First-principles data

Compound, Space group, Case, Functional, Remark, Result
"hydroxylated monoclinic ZrO2(-111), with 2.3 terminal OH, 2.3 bridging OH and 2.3 H2O per nm²", -, "C atom (in C2H5Zn; bonded to 3 H and C) of the adsorbed product of the step O-H* + ZnEt2 → O-ZnEt* + C2H6, coverage 0.75 per nm²", HSE06 ΔSCF on r2SCAN+rVV10 geometries, "its lab check passed, but had no case like this; the product may have lower forms", "C 1s core ionization energy (relative to the vacuum level of the surface with no adsorbate, calibrated using one experimental peak) 289.45 eV"
hexagonal MoC, P-6m2, substitutional Ta on the Mo site, RPBE on r2SCAN geometries, not checked against measurements, "Ta impurity formation energy, referenced to bulk Ta and bulk Mo -0.18 eV"
hexagonal La₂O₃, -, "N–Si defect pair (N_O–Si_La), charge -1, spin 1/2, on the O site with 4 La at a mean 2.39 Å, about C1 symmetry, nucleus: La with 7 O at 2.41 to 2.94 Å, with the most spin", DD-PBE0 on HSE06 geometries, this charge is never the stable one; the cell is far too small for this state, Voronoi spin population of the atom 0.129 electrons
amorphous indium-gallium oxide (1:5 In:Ga), -, "In atom (bonded to 6 O; 3.52 Å from the defect) at an O vacancy holding one H (charge -1; as H on metal; the missing O was bonded to 3 Ga; nearest metals Ga at 2.0 Å, Ga at 2.2 Å, Ga at 2.2 Å, Ga at 3.4 Å and In at 3.5 Å)", r2SCAN, "not checked against measurements; a learned potential made the glass; it may ionize in a larger cell; metals trap two of the electrons, and in HSE06 such forms are almost never as stable as charge +1; without the cell's charged background, about 0.2 eV higher per unit of positive charge; with the core hole its sign may differ", "initial-state In 1s core-level binding energy shift relative to the In average in the defect-free film -0.17 eV; In 1s BE shift (initial state only, same atom, defective minus pristine) -0.42 eV"
adsorbate-free Pt (111) facet, -, "surface Pt atom (bonded to H and 9 Pt, and to Si of the adsorbate; 0.2 Å above the adsorbate-free surface's top heavy atom; one of 2 alike) beside reacted SiH2Cl2 (split into Cl2Si (on Pt) and 2 × H (on Pt)), coverage 0.94 per nm²", RPBE ΔSCF on r2SCAN+rVV10 geometries, "its lab check passed, but had no case like this; other products may be lower", Pt 4f7/2 core-level binding energy relative to EF (calibrated against one experimental peak) 71.63 eV; Pt 4f7/2 core-level shift with respect to the substrate line 0.57 eV
clean c-TaN(100) with a distorted structure, -, "F atom (bonded to Ta of the surface; one of 3 alike) of reacted ClF3 (split into Cl (on Ta) and 3 × F (on Ta)), coverage 0.65 per nm²", PBEsol ΔSCF on r2SCAN+rVV10 geometries, "not checked against measurements; the thin slab distorts; the surface is metastable, as it has a lower form; the slab is probably too thin, so it may be 0.4 eV off; other products may be lower", "ΔEB(F 1s) + Φ(adsorbate-free surface), relative to the average over 3 F bonded to Cl in gaseous ClF₃ -5.45 eV"
Co at the coincidence interface of Ir(111) with N-terminated WC-type TaN(0001), -, "one solute atom per 1.02 nm², matched at 16:13 surface cells, rotated by 13.9°, TaN strained by 2.7% and 2.7%", PBEsol, "not checked against measurements; an idealized interface, with no sites tried inside the TaN", solute segregation energy to the lowest-energy site from a substitutional site in bulk Ir (negative if bound) -0.69 eV
amorphous 1:3:6 indium-gallium-zinc oxide, -, nearest metal to an H on metal at an O vacancy holding two H (charge +2), HSE06 ΔSCF on r2SCAN geometries, not checked against measurements; a learned potential made the glass; some sites aren't minima in HSE06; some sites include a lasting rearrangement of the glass, Ga 2p ΔBE spread (1σ over the 6 selected sites that are Ga) 0.23 eV